Computed values

a (110)-oriented PtPdSrAs2 surface (space group P4/nmm) (slab thickness = 6.6 Å) was studied in DFT-PBE, where its mean density of states in a window of roughly ±0.2 eV centred on E_F equals 0.665 states/eV per atom.

a (100)-oriented MnCoAs2 surface (space group Pmn2_1) (slab thickness = 6.9 Å) was studied in DFT-PBE, where its mean density of states in a window of roughly ±0.2 eV centred on E_F equals 0.601 states/eV per atom, its spin polarisation of the electronic states near the Fermi level equals -1.13 % and its largest on-site spin moment equals 3.160 μB.

a (10-10)-oriented SiAl2 surface (space group P-3m1) (slab thickness = 7.4 Å) was studied in PBE+D3, where its mean density of states in a window of roughly ±0.2 eV centred on E_F equals 0.372 states/eV per atom.

Within DFT-PBE, NbHfCN (space group P3m1) is found to have a mean density of states in a window of roughly ±0.2 eV centred on E_F of 0.167 states/eV per atom and an avg. Fermi velocity v_F of 4.982 10⁵ m/s.

Cu5Au (space group P2/m) was studied in DFT-PBE, where its mean density of states in a window of roughly ±0.2 eV centred on E_F equals 0.295 states/eV per atom.

Within DFT-PBEsol, a (001)-oriented NbHf2N3 surface (space group Immm) (slab thickness = 19.0 Å) is found to have a mean density of states in a window of roughly ±0.2 eV centred on E_F of 0.416 states/eV per atom.

a (010)-oriented PdPtTe4 surface (space group C2/m) (slab thickness = 8.1 Å) was studied in DFT-PBEsol (remark: doubtful), where its mean density of states in a window of roughly ±0.2 eV centred on E_F equals 0.544 states/eV per atom.

Within PW91, a (110) film of IrCoAl2 (about 8 Å thick) is found to have a mean density of states in a window of roughly ±0.2 eV centred on E_F of 0.611 states/eV per atom.

a (10-10)-oriented AgAu surface (space group R-3m) (slab thickness = 5.1 Å) was studied in DFT-PBE, where its mean density of states in a window of roughly ±0.2 eV centred on E_F equals 0.320 states/eV per atom.

a (100)-oriented orthorhombic PtSi surface (space group Pnma) (slab thickness = 5.7 Å) was studied in RPBE, where its mean density of states in a window of roughly ±0.2 eV centred on E_F equals 0.641 states/eV per atom.

a (001)-oriented Te surface (space group Pm-3m) (slab thickness = 16.0 Å) was studied in DFT-r2SCAN, where its mean density of states in a window of roughly ±0.2 eV centred on E_F equals 0.590 states/eV per atom.

Within revPBE, a (110)-oriented WGeSi surface (space group I4mm) (slab thickness = 11.6 Å) is found to have a mean density of states in a window of roughly ±0.2 eV centred on E_F of 0.621 states/eV per atom.